We ran r²SCAN on neodymium iridate [Fd-3m] and found that its average QTAIM atomic volume of Nd is 15.7 Å^3, its average QTAIM atomic volume of Ir is 12.9 Å^3 and its average QTAIM atomic volume of O is 11.9 Å^3.
We ran r²SCAN on Hf2NbSn [P4/mmm] and found that its average QTAIM atomic volume of Hf is 17.5 Å^3, its average QTAIM atomic volume of Nb is 21.4 Å^3 and its average QTAIM atomic volume of Sn is 26.6 Å^3.
When Fr2PbF6 [P-3m1] is calculated with r²SCAN, the ΔE(VB1–VB2) is 0.00 eV.
We ran r²SCAN on Zr2Ta3Ir [P63/mmc] and found that its V/N is 19 Å3/atom.
We ran r²SCAN on La2RhIr3Si4 [P-4m2] and found that its electric field gradient V_zz at La is -7.03 ×10²¹ V/m², its quadrupole asymmetry parameter for lanthanum is 0.14, its La NQCC (absolute value) is 35.0 MHz, its highest pure quadrupole resonance frequency of lanthanum is 7.49 MHz, its electric field gradient V_zz at Rh is -4.19 ×10²¹ V/m² and its quadrupole asymmetry parameter for rhodium is 0.00.
When LiFeGaF6 [P42nm] is calculated with HSE06, the theoretical band-gap energy is 3.9 eV.
We ran r2SCAN+rVV10 on K2MnTe2 [Ibam] and found that its splitting between the top valence band and the next same-spin band is 0.01 eV.
When Sc2AlSi2 [Immm] is calculated with r²SCAN, the NN Si–Si separation is 2.34 Å, the first-neighbor distance r(Al–Si) is 2.53 Å and the first-neighbor distance r(Sc–Si) is 2.84 Å.
We ran r²SCAN on TaCrGaC [P63mc] and found that its density of states at the Fermi energy is 0.33 per eV per atom.
When TiO2 (anatase, I41/amd) is measured, the hole mass is 0.8 m_e. When titania [Pnma] is calculated with r²SCAN, the density-of-states mass of conduction electrons is 3.3 mₑ, the effective density of states in the conduction band at room temperature is 1.5e+20 per cm³, the energy difference between the first and second conduction bands is 0.00 eV, the effective mass (holes) is 2.2 mₑ, the valence band DOS mass is 2.1 mₑ and the valence band effective density of states N_v at room temperature is 7.8e+19 per cm³.
We ran r²SCAN on TcO2F [Imma] and found that its ρλ product along the least favorable axis is 21.8 ×10⁻¹⁶ Ω m².
We ran r²SCAN on Fe2Ni6Cu [C2/m] and found that its Fe 3d electron count per atom (filled states) is 6.6, its centroid of the occupied Fe 3d PDOS (E_F = 0) is -3.49 eV, its Ni 3d electron count per atom (filled states) is 8.8, its centroid of the occupied Ni 3d PDOS (E_F = 0) is -2.26 eV, its Cu 3d electron count per atom (filled states) is 9.7 and its centroid of the occupied Cu 3d PDOS (E_F = 0) is -3.26 eV.